Calculated properties

Formula  Symmetry  System  Functional  Density of electronic states g(E) within roughly 0.2 eV on either side of the Fermi level [states/eV per atom]
AgCu₄Zn₅  No. 123  (101) slab, 11.2-Å-thick slab  LDA  0.265
Hf2Ni4ZnAl  P-3m1  -  GAM  0.668